DFT results

compound, system, method, remark, result
gaseous Ru(CO)(PF3), name: carbonyl(trifluorophosphine)ruthenium, ωB97X-D3(BJ), a ground state's spin is unsure, E_ZPE 0.527 eV; lowest normal-mode frequency (harmonic) 35 1/cm; largest harmonic wavenumber 2061 1/cm
gaseous AlCl(NMe3), name: chloro(trimethylamine)aluminium, ωB97X-D3(BJ), -, E_ZPE 3.400 eV
gaseous Co(acac), name: (acetylacetonato)cobalt, ωB97X-D3(BJ), -, E_ZPE 3.080 eV
gaseous Si(vinyl)F3⁻, "doublet, anion of: trifluoro(vinyl)silane", ωB97X-D3(BJ), the ion is at best metastable, E_ZPE 1.282 eV
gaseous LuI2, name: lutetium diiodide, ωB97X-D3(BJ), -, E_ZPE 0.025 eV
gaseous Se(vinyl)Cl⁺, "doublet, cation of: chloro(vinyl)selenium", ωB97X-D3(BJ), -, E_ZPE 1.191 eV; lowest normal-mode frequency (harmonic) 114 1/cm; largest harmonic wavenumber 3265 1/cm
gaseous AlH3(NH3)⁺, "doublet, cation of: amminetrihydridoaluminium", ωB97X-D3(BJ), -, E_ZPE 1.559 eV; lowest normal-mode frequency (harmonic) 77 1/cm; largest harmonic wavenumber 3532 1/cm
gaseous S(OH)2⁻, "doublet, anion of: dihydroxosulfur", ωB97X-D3(BJ), the ion is at best metastable, E_ZPE 0.703 eV; lowest normal-mode frequency (harmonic) 181 1/cm; largest harmonic wavenumber 3860 1/cm
gaseous ReO2Me⁻, "doublet, anion of: methyldioxorhenium", ωB97X-D3(BJ), -, E_ZPE 1.098 eV; lowest normal-mode frequency (harmonic) 26 1/cm; largest harmonic wavenumber 3101 1/cm
gaseous BMe2(OCH2CF3)⁺, "doublet, cation of: dimethyl(2,2,2-trifluoroethoxy)borane", ωB97X-D3(BJ), -, E_ZPE 3.364 eV
gaseous NbF2Cl3, name: trichlorodifluoroniobium, ωB97X-D3(BJ), -, E_ZPE 0.236 eV; lowest normal-mode frequency (harmonic) 68 1/cm; largest harmonic wavenumber 697 1/cm
gaseous AlH2(OiPr)⁻, "doublet, anion of: dihydrido(isopropoxo)aluminium", ωB97X-D3(BJ), -, E_ZPE 2.992 eV